DFT results

[SevenNet-l3i5 (machine-learned potential)] Rh2Pt (#139), neutral platinum antisite on the rhodium site, 27-atom supercell, Pt-rich conditions: defect formation enthalpy ΔHf = -0.07 eV
[PBEsol] Sc5S7 (#12), neutral vacant sulfur site (site 4 of 4), 36-atom supercell, Sc-rich conditions: defect formation enthalpy ΔHf = 0.28 eV
[r2SCAN+rVV10] ordered In0.25Ga0.75Se0.5S0.5 (#164), neutral vacant indium site, 48-atom cell, μi = μi(pure element) (remark: doubtful: it includes the strain energy of another functional's geometry): defect formation enthalpy ΔHf = 3.12 eV
[PBEsol] ordered LaPd2In0.5Al1.5 (#21), neutral vacant palladium site (site 2 of 3), 30-atom cell, μi = μi(pure element): defect formation enthalpy ΔHf = 1.63 eV
[r²SCAN] Ca2PtAu (#225), neutral nitrogen in an interstitial position, 32-atom cell, μi = μi(pure element) (remark: doubtful): defect formation enthalpy ΔHf = -0.08 eV
[r²SCAN] In2GaBP4 (#6), neutral vacant phosphorus site (site 1 of 4), 32-atom cell, μi = μi(pure element): defect formation enthalpy ΔHf = 0.77 eV
[HSE06] Na2CuAs (#63), neutral vacant copper site, 32-atom cell, μi = μi(pure element) (remark: doubtful: it includes the strain energy of another functional's geometry): defect formation enthalpy ΔHf = 1.35 eV
[vdW-DF2] Pd2AuSi4 (#166), neutral palladium antisite on the silicon site (6-fold site), 28-atom cell, μi = μi(pure element) (remark: doubtful: it includes the strain energy of another functional's geometry): defect formation enthalpy ΔHf = -0.52 eV
[mBEEF] CdSnO2 (#25), neutral cadmium antisite on the tin site (site 1 of 2), 24-atom cell, μi = μi(pure element) (remark: doubtful: it includes the strain energy of another functional's geometry): defect formation enthalpy ΔHf = 1.21 eV
[HSE06] NiAuSn4 (#123), neutral carbon in an interstitial position, 24-atom cell, μi = μi(pure element) (remark: doubtful: it includes the strain energy of another functional's geometry): defect formation enthalpy ΔHf = 3.59 eV
[PBEsol] ordered Ga0.5Al0.5Sb (#21), neutral hydrogen in an interstitial position, 24-atom cell, μi = μi(pure element): defect formation enthalpy ΔHf = 1.36 eV
[HSE06] Cr3HfTi2N6 (#156), neutral vacant nitrogen site (site 2 of 6), 48-atom cell, μi = μi(pure element) (remark: doubtful: it includes the strain energy of another functional's geometry): defect formation enthalpy ΔHf = 3.20 eV
[r2SCAN+SOC] In3BiTe4 (#139), neutral vacant bismuth site, 32-atom cell, μi = μi(pure element) (remark: doubtful: it includes the strain energy of another functional's geometry): defect formation enthalpy ΔHf = -0.06 eV
[HSE06] IrGa2 (#189), neutral vacant gallium site (13-fold site), 27-atom supercell, Ga-rich conditions (remark: doubtful: it includes the strain energy of another functional's geometry): defect formation enthalpy ΔHf = 1.31 eV
[HSE06] Y3PtAu2In3 (#157), neutral yttrium antisite on the indium site, 27-atom cell, μi = μi(pure element) (remark: doubtful: it includes the strain energy of another functional's geometry): defect formation enthalpy ΔHf = 0.49 eV
[HSE06] SrGeSe3 (#12), neutral germanium antisite on the strontium site, 30-atom cell, μi = μi(pure element) (remark: doubtful: it includes the strain energy of another functional's geometry): defect formation enthalpy ΔHf = 4.46 eV